SrGeO4H2 (I-42d) by r²SCAN -> in-plane strain for the best simple symmetry-conserving match to the germanium (001) substrate 9.4 %
BaCaSiO4 (I-4) by r²SCAN -> in-plane strain for the best simple symmetry-conserving match to the germanium (001) substrate 3.6 %
BaSrB2O5 (I4/mcm) by r²SCAN -> in-plane strain for the best simple symmetry-conserving match to the germanium (001) substrate 0.4 %
Co2MnAl (Fm-3m) by r²SCAN -> in-plane strain for the best simple symmetry-conserving match to the germanium (001) substrate 0.2 %